First-principles data

At the r2SCAN level, Ni₉SiTe₂ [P4mm, no. 99] shows a density of 7.89 g cm⁻³, a decomposition energy (negative if stable) of 37 meV/atom, a cohesive energy per atom of 4.43 eV/atom and a DOS at E_F of 0.77 per eV per atom. According to r2SCAN, Pa₂AlC (0001) [P6₃/mmc, no. 194] has an E_surf of 1.05 J m⁻².